Simulation summary

Crystal	Space group	System	Method	Result
Al3Rh2	P-3m1	Rh_i^{0}, 30-atom host supercell	r²SCAN	max. displacement of host atoms 0.160 Å
V8W5	R-3m	Va_W^{0} (15-fold site), 52-atom host supercell	r2SCAN+SOC	mean density of states in a window of roughly ±0.4 eV centred on EF 0.930 states/eV per atom
GeRu3Si2	P4/mmm	-	r2SCAN-L	mean density of states in a window of roughly ±0.2 eV centred on EF 0.160 states/eV per atom
BaSe2S	P-421m	-	SevenNet-l3i5 (machine-learned potential)	softest optical mode frequency at q = 0 (negative if unstable) -37.49 cm⁻¹